formula  system  functional  remark  result
gaseous Ni(acac)I  acac: acetylacetonate  ωB97M-V//ωB97X-D3(BJ)  -  2S + 1 of the lowest-energy spin state 3
gaseous VCp(OH)⁻  anion of: (cyclopentadienyl)(hydroxo)vanadium  ωB97M-V//ωB97X-D3(BJ)  the ion is at best metastable  ground-state 2S + 1 value 5